r2SCAN predicts that a Ga atom (bonded to 4 O; 3.94 Å from the defect) at an O vacancy holding one H (charge +1; as H on metal; the missing O was bonded to 2 In and 1 Zn; nearest metals In at 2.1 Å, In at 2.1 Å, Zn at 2.7 Å, Zn at 3.6 Å and Zn at 3.6 Å) in low-density amorphous InGaZnO4 (5.53 g/cm³) (remark: not checked against measurements; a learned potential made the glass; without the cell's charged background, about 0.2 eV higher per unit of positive charge; with the core hole its sign may differ) has an initial-state Ga 1s core-level shift (CLS) from the mean Ga binding energy in the defect-free film of 0.26 eV and an initial-state Ga 1s core-level binding energy shift relative to the same atom in the defect-free structure of 0.04 eV.